DFT results

low-density a-InGaZnO4 (ρ = 4.75 g/cm³), O atom (bonded to 1 In, 1 Ga and 2 Zn at 1.91 to 2.17 Å), non-defective cell, melt-quench realization 4 / HSE06 on r²SCAN geometries (remark: such values missed their lab check; a learned potential made the glass) / electric quadrupole coupling constant C_Q of the O-17 nucleus 3.38 MHz
gas-phase fragmentation of the HfF3Cl⁻ anion to HfF3⁻ and atomic chlorine / ωB97M-V//ωB97X-D3(BJ) (remark: not checked against measurements) / D(0 K) 4.71 eV